compound, symmetry, system, functional, result
tetragonal CuLa2LiO2S2, P-4m2, ε_biax = +1.6% in the (100) plane, SevenNet-0 (machine-learned potential), "energy relative to the unstrained cell 3.743 meV/atom; mean in-plane stress, positive in tension 2.123 GPa"
Au2ZnSiS2Te2, C2, -, r2SCAN+SOC, energy of formation -0.3 eV/atom